First-principles data

Calculations on ferroelectric LiNbO3 [R3c] (+1% biaxial strain in the (0001) plane, other dimensions held) with HSE06 yield a calculated bandgap energy of 5.02 eV. When unstrained LiNbO3 (trigonal, R3c) is measured, the band gap is 4.2 eV (single crystal).